* Cd2UO5 in C2/c, No. 15, (001) in-plane biaxial strain of +2%: hybrid DFT (HSE06) calculated band gap Eg 3.8 eV
* Mo2As2P in Imm2, No. 44, Imm2 ordering, 30% unlike pairs: PBEsol+DMFT largest persistent d-electron local moment in the paramagnet 0.051 Bohr magnetons, largest instantaneous d-electron local moment 1.751 Bohr magnetons, quasiparticle mass renormalisation 1.100
* TlLi2Cl5 in I4mm, No. 107: PET-OMAD-S (machine-learned potential) atomic volume 37 Å3/atom
* LaPdAuSn2 in P4/nmm, +0.75% uniaxial strain along [110]: optB86b-vdW density of states within about 0.2 eV of the Fermi energy 0.427 states/eV per atom